GGA-PBEsol predicts that a W substitutional on C in zinc-blende SiC (relaxed off-site W configuration, +2 charge state) (remark: from a small supercell, whose images affect the defect strongly) has an on-site force constant of W (softest direction) of 15.9 eV/Å², an on-site force constant of W (intermediate direction) of 35.3 eV/Å² and an on-site force constant of W (stiffest direction) of 35.3 eV/Å².